DFT results

Within DFT-r2SCAN, Dy3Ni3Ga8 [Immm] (remark: 4f moments left out) is found to have a magnetic moment of 0.00 μB/atom.
Within DFT-r2SCAN, Sc2RhGa [Fm-3m] is found to have a theoretical band gap of 0.00 eV.
fcc yttrium (NSP calculation) was studied in DFT-r2SCAN, where its heat of formation equals 0.09 eV per atom.
Sr3MoO6 [R-3] was studied in r2SCAN+rVV10, where its volume equals 14.7 Å³/atom.
Within DFT-r2SCAN, Li9Nb14S28 [P-1] is found to have an elongation of the equilibrium crystal shape of 1.04, an equilibrium morphology flatness of 3.01, a largest {hkl} Wulff area fraction of 50 %, a weighted surface energy of the Wulff shape of 0.69 J m-2, an E_f of a 5 nm nanoparticle of -1.332 eV per atom and a sphericity Ψ of the equilibrium particle shape of 0.76.
Within DFT-r2SCAN, a (11-20) slab of YCo3Ni2 [P6/mmm] is found to have a WF of 3.88 eV.
Within DFT-r2SCAN, EuH [Fm-3m] is found to have a magnetic moment of 3.92 μB/atom.
Within DFT-r2SCAN, the (321) surface of Nb2B [I4/mcm] is found to have a surface formation energy of 3.00 J m-2.
Within DFT-HSE06, BiInSeS2 [P21/m] is found to have a volume of 27.1 Å³/atom.
Within DFT-r2SCAN, Ba4Mg [C2/m] is found to have a D_calc of 3.28 g/cm^3, a cohesive energy per atom of 2.00 eV per atom and an electronic density of states at the Fermi level N(E_F) of 0.69 per eV per atom.
Interstitial Cl in Ag3NSeO3 [R3c] was studied in the study of a defect in HSE06 (with r2SCAN's lattice and size correction), where its HSE06 acceptor ionisation energy of the defect, measured from the top of the valence band equals 0.76 eV and its depth of the deepest CTL from the closest band edge (HSE06 hybrid functional) equals 0.76 eV.
Within DFT-r2SCAN, SrPd2Al [Pmmn] is found to have a heat of formation of -0.79 eV per atom.
Interstitial Cu in MgZnSn2As4 [I-4] was studied in the study of a defect (r2SCAN+rVV10, against HSE06's band edges), where its mid-gap defect formation energy in the most favourable chemical-potential limit equals 0.95 eV and its interstitial E_f at E_F = E_g/2 (elemental chemical potential) equals 0.95 eV.
The (221) surface of TaNb6In [Pm-3] was studied in DFT-r2SCAN, where its surface formation energy equals 2.45 J m-2.
Within DFT-HSE06, CdIn4Sb4Te [P1] is found to have a theoretical direct gap E_g^dir of 0.51 eV and a theoretical band gap including spin-orbit coupling of 0.28 eV.
Nb6OsPd [I4/mmm] was studied in DFT-r2SCAN, where its theoretical band gap equals 0.00 eV.